Within HSE06 (relaxed in HSE06), N on O's site in amorphous InGaZnO4 of low density (5.24 g/cm³) (at an O site originally bonded to Ga at 1.81 Å, Ga at 1.85 Å, Zn at 2.01 Å) (remark: a learned potential made the glass; not checked against measurements, and a related check on crystals missed; one site in one model; may include the glass's own relaxation; includes a lasting rearrangement of the glass) is found to have a trap depth E_c − E_t (0/-1) of 0.67 eV, a trap level E_t − E_v (+1/-1) of 1.57 eV and a trap level E_t − E_v (0/-1) of 1.88 eV. Within DD-PBE0, O_i in a-In-Ga-Zn-O (In:Ga:Zn = 4:2:3) (site forming a peroxide in charge state 0, one O bonded to Ga (1.92 Å) and Zn (2.08 Å), the other to two Zn (1.94 and 1.99 Å)) (remark: a learned potential made the glass; not checked against measurements, and a related check on crystals missed; one site in one model) is found to have a trap depth E_c − E_t (0/-2) of 1.17 eV and a trap level E_t − E_v (0/-2) of 1.92 eV. nitrogen substituting for oxygen in amorphous indium gallium zinc oxide (In:Ga:Zn = 3:2:1) (oxygen position formerly bound to one zinc (2.01 Å) and two indium atoms (2.04, 2.10 Å)) was studied in HISS (remark: a learned potential made the glass; not checked against measurements, and a related check on crystals missed; one site in one model), where its trap depth E_c − E_t (+1/-1) equals 1.22 eV and its trap level E_t − E_v (+1/-1) equals 1.85 eV. Within HSE06 (relaxed in HSE06), missing oxygen atom in amorphous Ga-Zn oxide with an Ga-to-Zn atomic ratio of 1:1 (sample-averaged value) (remark: a learned potential made the glass; not checked against measurements; the RPA puts such levels lower in energy) is found to have a defect level +2/0 below E_C (positive = below the CBM), with each charge state at its minimum-energy site of 0.10 eV. Within r²SCAN, nitrogen substituting for oxygen in amorphous indium zinc oxide with In:Zn = 2:1 (O site, d(O–In) = 2.13, 2.17, 2.18, 2.24 Å in the pristine structure) (remark: a learned potential made the glass; not checked against measurements, and a related check on crystals missed; a single hole may be bound too weakly; one site in one model; in a larger cell the conduction band may take its electrons) is found to have a trap depth E_c − E_t (0/-1) of 0.07 eV and a trap level E_t − E_v (0/-1) of 0.64 eV. Within HISS, a peroxide defect formed by hole self-trapping (charge state +2) in amorphous In-Ga-Zn-O (In:Ga:Zn = 1:1:2) (on atoms no more than a few Å from an O site at the VB top that originally had 1.83 Å, 1.91 Å and 1.92 Å bonds to Zn) (remark: a learned potential made the glass; not checked against measurements, and a related check on crystals missed; one site in one model) is found to have a trap depth E_c − E_t (+2/0) of 2.41 eV and a trap level E_t − E_v (+2/0) of 1.01 eV. Within HSE06 (relaxed in HSE06), chlorine substituting for oxygen in amorphous indium gallium oxide with In:Ga = 1:2 (oxygen position formerly bound to one gallium (1.82 Å) and two indium atoms (2.10, 2.21 Å)) (remark: a learned potential made the glass; not checked against measurements; one site in one model; includes a lasting rearrangement of the glass) is found to have a trap depth E_c − E_t (+1/-1) of -0.51 eV. N on O's site in amorphous In-Ga-Zn oxide (In:Ga:Zn = 5:1:3) (at an O site originally bonded to Zn at 1.99 Å, In at 2.08 Å, Zn at 2.12 Å, In at 2.19 Å) was studied in HSE06 (remark: a learned potential made the glass; not checked against measurements, and a related check on crystals missed; the RPA puts such levels lower in energy; one site in one model; may include the glass's own relaxation), where its trap depth E_c − E_t (+1/-1) equals 0.50 eV. interstitial O2 in a-Ga2O3 (void-adjacent site where it sits as triplet O2 in charge state 0, neither O bonded to a metal) was studied in r²SCAN (remark: a learned potential made the glass; not checked against measurements, and a related check on crystals missed; one site in one model), where its trap depth E_c − E_t (0/-2) equals 0.69 eV, its trap depth E_c − E_t (0/-1) equals 0.66 eV and its trap depth E_c − E_t (-1/-2) equals 0.73 eV. Within DD-PBE0, fluorine substituting for oxygen in amorphous indium zinc oxide with In:Zn = 1:3 (O site with initial bond lengths O–Zn = 1.93, 1.96, 2.19 Å and O–In = 2.17 Å) (remark: a learned potential made the glass; not checked against measurements; one site in one model) is found to have a trap depth E_c − E_t (+1/-1) of -0.63 eV. interstitial hydrogen in amorphous gallium zinc oxide (Ga:Zn = 2:1) (sample-averaged value) was studied in HISS (remark: a learned potential made the glass; not checked against measurements), where its (+1/-1) transition level below the conduction band minimum (most stable site for each charge state, hydride only for charge -1) equals 0.14 eV and its defect level +1/-1 below E_C (positive = below the CBM), with each charge state at its minimum-energy site equals 0.21 eV. O-vacancy defect in a-In-Ga-Zn-O of metal composition In:Ga:Zn = 1:4:1 (atomic) (sample-averaged value) was studied in DD-PBE0 (remark: a learned potential made the glass; not checked against measurements), where its defect level +2/0 below E_C (positive = below the CBM), with each charge state at its minimum-energy site equals 0.57 eV. nitrogen substituting for oxygen in amorphous indium gallium zinc oxide (In:Ga:Zn = 4:1:1) (at the oxygen site whose three bonds to indium measured 2.07, 2.10 and 2.23 Å before defect formation) was studied in DD-PBE0 (remark: a learned potential made the glass; not checked against measurements, and a related check on crystals missed; one site in one model), where its trap depth E_c − E_t (+1/-1) equals 0.38 eV and its trap level E_t − E_v (+1/-1) equals 2.53 eV. Within HSE06, O_i in a-In-Ga-Zn-O (In:Ga:Zn = 3:1:1) (O_a–O_b peroxo species when q = 0, r(O_a–Ga) = 2.08 Å, r(O_a–In) = 2.11 Å, r(O_b–In) = 2.18, 2.24, 2.43 Å) (remark: a learned potential made the glass; not checked against measurements, and a related check on crystals missed; the RPA puts such levels lower in energy; one site in one model) is found to have a trap depth E_c − E_t (0/-2) of 0.93 eV. Within HSE06, nitrogen substituting for oxygen in amorphous indium gallium zinc oxide (In:Ga:Zn = 5:1:6) (on O site, pre-defect bond distances to Ga/Zn/In = 1.83/1.90/2.20 Å) (remark: a learned potential made the glass; not checked against measurements, and a related check on crystals missed; the RPA puts such levels lower in energy; one site in one model) is found to have a trap depth E_c − E_t (+1/-1) of -0.01 eV. Within r²SCAN, N on O's site in amorphous In-Ga-Zn oxide (In:Ga:Zn = 2:1:1) (at an O site originally bonded to Ga at 1.79 Å, Zn at 1.93 Å, In at 2.08 Å) (remark: a learned potential made the glass; not checked against measurements, and a related check on crystals missed; a single hole may be bound too weakly; one site in one model) is found to have a trap depth E_c − E_t (+1/0) of 0.48 eV, a trap depth E_c − E_t (0/-1) of -0.16 eV, a trap level E_t − E_v (+1/0) of 0.78 eV and a trap level E_t − E_v (0/-1) of 1.42 eV. nitrogen substituting for oxygen in amorphous indium gallium oxide with In:Ga = 3:1 (O site, d(O–In) = 2.15, 2.16, 2.17, 2.21 Å in the pristine structure) was studied in HSE06 (remark: a learned potential made the glass; not checked against measurements, and a related check on crystals missed; a single hole may be bound too weakly; one site in one model; includes a lasting rearrangement of the glass), where its trap depth E_c − E_t (+1/0) equals 0.91 eV and its trap level E_t − E_v (+1/0) equals 1.30 eV. Within r²SCAN, an interstitial O2 molecule in amorphous In-Ga oxide (In:Ga = 1:5) (at a site beside a void where it rests at charge 0 as a triplet O2 molecule, with O bonded to no metal, and O bonded to Ga at 2.34 Å) (remark: a learned potential made the glass; not checked against measurements, and a related check on crystals missed; one site in one model) is found to have a trap depth E_c − E_t (0/-2) of 0.81 eV, a trap depth E_c − E_t (0/-1) of 1.09 eV and a trap depth E_c − E_t (-1/-2) of 0.52 eV. Within DD-PBE0, chlorine substituting for oxygen in amorphous gallium zinc oxide with Ga:Zn = 1:5 (3-fold O site, pre-defect distances 1.82/1.84 Å to Ga and 1.98 Å to Zn) (remark: a learned potential made the glass; not checked against measurements; one site in one model; the ion has left its site, so it's more like an interstitial near a neutral vacancy) is found to have a trap depth E_c − E_t (+1/-1) of 0.65 eV. Within HSE06, interstitial O in amorphous In-Ga oxide (In:Ga = 1:1) (at a site where it rests at charge 0 as a peroxide ion, with O bonded to Ga at 1.93 Å, and O bonded to Ga at 1.87 Å, Ga at 1.91 Å) (remark: a learned potential made the glass; not checked against measurements, and a related check on crystals missed; a single hole may be bound too weakly; one site in one model) is found to have a trap depth E_c − E_t (0/-1) of 0.82 eV, a trap depth E_c − E_t (-1/-2) of 1.16 eV, a trap level E_t − E_v (0/-1) of 1.82 eV and a trap level E_t − E_v (-1/-2) of 1.48 eV. chlorine substituting for oxygen in amorphous indium gallium zinc oxide (In:Ga:Zn = 1:3:6) (O site with d(O–Ga) = 1.83 Å and d(O–Zn) = 1.94, 1.94, 2.40 Å in the defect-free cell) was studied in HSE06 (remark: a learned potential made the glass; not checked against measurements; one site in one model; includes a lasting rearrangement of the glass), where its trap depth E_c − E_t (+1/-1) equals -0.68 eV. interstitial oxygen in amorphous indium zinc oxide (In:Zn = 1:1) (site giving a peroxo group in the 0 state, bound through one O to two In at 2.16 and 2.16 Å and through the other to Zn at 2.01 Å and In at 2.23 Å) was studied in r²SCAN (remark: a learned potential made the glass; not checked against measurements, and a related check on crystals missed; the RPA puts such levels lower in energy; one site in one model), where its trap depth E_c − E_t (0/-2) equals 0.39 eV. fluorine substituting for oxygen in amorphous indium gallium zinc oxide (In:Ga:Zn = 3:1:2) (at the oxygen site whose three bonds to indium measured 2.03, 2.05 and 2.08 Å before defect formation) was studied in HSE06 (remark: a learned potential made the glass; not checked against measurements; one site in one model), where its trap depth E_c − E_t (+1/-1) equals -0.89 eV. germanium on the nitrogen site in freestanding monolayer h-BN was studied in HSE06 (remark: the conduction band edge is a weakly bound state; such values missed their lab check), where its trap depth E_c − E_t (+1/0) equals 4.89 eV and its trap depth E_c − E_t (0/-1) equals 2.43 eV.